Formula	Space group	System	Functional	Remark	Result
C<sub>10</sub>H<sub>18</sub>	P2<sub>1</sub>/c, monoclinic	under an applied pressure of 0.5 GPa	TM	doubtful	mean electron effective mass 1.79 electron masses
TaWGe	P-62m	-	HSE06	-	formation energy -0.21 eV per atom
Hf<sub>3</sub>Zr<sub>3</sub>RhSb<sub>2</sub>	P-62m, hexagonal	-	MS0	-	formation energy -0.74 eV per atom
ordered CdS0.2Se0.2Te0.6	Cm, No. 8	(001) biaxial strain, ε = +1.5%	r²SCAN	-	volume 32.0 Å³ per atom
ScGe<sub>2</sub>BiTe<sub>5</sub>	R3m, rhombohedral	-	HSE06	-	calculated smallest direct gap 0.726 eV
Ge2Si2C	Imm2	-2.4% biaxial strain in the (100) plane	r²SCAN	-	density of states within about 0.2 eV of the Fermi level 0.051 states/eV per atom; energy relative to the unstrained cell 14.31 meV/atom; mean in-plane stress, positive in tension -5.817 GPa
Sc2MnPt9	I4/mmm	I4/mmm order with 67% unlike pairs	r²SCAN+rVV10	not the ground state	density of states within about 0.4 eV of the Fermi level 0.709 states/eV per atom; spin polarisation near the Fermi level 11.96 %; largest spin moment on one atom 4.237 μB
LuAgSi	P-62m, hexagonal	+1.12% shear, axes [1-100] and [11-20]	PBEsol	-	density of states within about 0.2 eV of the Fermi level 0.154 states/eV per atom; energy relative to the unstrained cell 0.457 meV/atom; shear stress 0.712 GPa